DFT results

| Compound | Case | Method | Remark | Distance between the indium solute and its closest molybdenum neighbor [Å] | Distance between the indium solute and its closest titanium neighbor [Å] | Distance between the indium solute and its closest nitrogen neighbor [Å] | Bader charge on the In solute atom [e] | Hirshfeld-projected local moment on the In impurity atom [Bohr magnetons] | Voronoi atomic volume of segregated In [Å3] |
|---|---|---|---|---|---|---|---|---|---|
| In segregated to the coincidence interface between Mo(001) and TiN(001) | optimal segregation site, A = 0.79 nm² per solute, coincidence lattice of 8:9 surface meshes, azimuthal rotation 45°, TiN strained by -0.7% and -0.7% | r2SCAN meta-GGA | an idealized interface, with no sites tried inside the TiN | 2.76 | 2.76 | 3.34 | -0.39 | 0.00 | 17.3 |